First-principles data

* a-Hf₀.₉₅La₀.₀₅O₁.₉₈: r2SCAN+rVV10 (remark: a learned potential made the glass) high-frequency dielectric constant ε∞ 4.32, ε_static 21.5
* a-In–Ga–Zn–O (14.3 at.% In, 14.3 at.% Ga, 14.3 at.% Zn and 57.1 at.% O), gold interstitial defect, mean over sites, Fermi level at the valence band's top, against fcc Au: r2SCAN (remark: the same calculation in HSE06 failed its lab check; a learned potential made the glass) formation energy of the +3 charge state -0.38 eV, formation energy of the +2 charge state 0.25 eV, formation energy of the +1 charge state 0.50 eV, formation energy of the 0 charge state 2.69 eV, formation energy of the -1 charge state 4.36 eV
* a-Si₀.₆₄Ti₀.₂₅Al₀.₁₁O₁.₉₄₅: r2SCAN+rVV10 (remark: a learned potential made the glass) Cahill-Pohl lower limit to the thermal conductivity at 300 K 1.0 W/(m·K), high-T Cahill-Watson-Pohl minimum thermal conductivity 1.1 W/(m·K), longitudinal sound speed cL 5.53 km/s, transverse acoustic velocity 3.34 km/s
* a-Zn₀.₇₈In₀.₂₂Ox: r2SCAN (remark: a learned potential made the glass) static k value 12.612